{"compound": "monoclinic gallia", "system": "F–C defect pair (F_O–C_O), charge 0, spin 1/2, on the O site with 3 Ga at a mean 1.91 Å and the O site with 3 Ga at a mean 1.87 Å, about C1 symmetry, nucleus: Ga with 3 O at 1.87 to 1.91 Å and 1 C at 1.89 Å, 1.89 Å from the atom with the most spin", "method": "PBEsol on HSE06 geometries", "remark": "this charge is never the stable one", "⁶⁹Ga quadrupole coupling constant [MHz]": -39.2, "local spin population from Voronoi analysis [electrons]": 0.015}
{"compound": "gallium(III) nitride (GaN)", "system": "vacancy–Fe defect pair (V_N–Fe_Ga), charge +3, spin 5/2, about C3v symmetry, nucleus: Ga with 4 N at 1.93 to 1.97 Å, 3.29 Å from the atom with the most spin, mean of 6 alike", "method": "r²SCAN on HSE06 geometries", "remark": "the sign means little, as η is near 1", "⁶⁹Ga quadrupole coupling constant [MHz]": 8.91}
{"compound": "IGZO (InGaZnO₄)", "space_group": "P2/m", "system": "Sb dopant on a Ga site, Ga and Zn ordered in rows, charge +1, spin 1/2, about Cs symmetry, nucleus: Ga with 5 O at 1.85 to 2.24 Å, 3.43 Å from the atom with the most spin, mean of 2 alike", "method": "DD-PBE0 on HSE06 geometries", "remark": "this charge is never the stable one; the sign means little, as η is near 1", "⁶⁹Ga quadrupole coupling constant [MHz]": -14.9}